crystal, space group, system, functional, remark, isotropic component of the ¹⁷⁷Hf hyperfine tensor [MHz], axial part (A∥ − A_iso)/2 of the ¹⁷⁷Hf hyperfine tensor [MHz]
monoclinic hafnium dioxide, P2₁/c, "O monovacancy neighboring an O monovacancy, charge -3, spin 1/2, on the O site with 4 Hf at a mean 2.20 Å and the O site with 4 Hf at a mean 2.20 Å, about Ci symmetry, nucleus: Hf with 5 O at 2.09 to 2.38 Å, 3.17 Å from the atom with the most spin, mean of 2 alike", DFT-HSE06, "hardly checked against measurements for such a metal; the orbital term is left out, and may be large; the isotropic part lacks core polarization", 50.8, -4.32